Computed values

| compound | space group | case | functional | remark | result |
|---|---|---|---|---|---|
| CaAg3Ga2 | Cmmm | - | MACE-MPA-0 (machine-learned potential) | - | wavenumber of the lowest-lying optical phonon at the Brillouin zone centre (negative if imaginary) 26.55 1/cm |
| Ga$_{2}$InN$_{4}$Sb | R3m | - | GFN1-xTB (tight binding) | - | volume per atom 14.4 Å3/atom |
| AuInZr | F$\bar{4}$3m | - | r2SCAN meta-GGA | without LO-TO splitting | highest optical phonon frequency at Γ 175 1/cm |
| Y6C3Se2S | C2/m | +1.5% biaxial strain in the (001) plane | DFT (PBEsol) | - | wavenumber of the lowest-lying optical phonon at the Brillouin zone centre (negative if imaginary) 117.9 1/cm |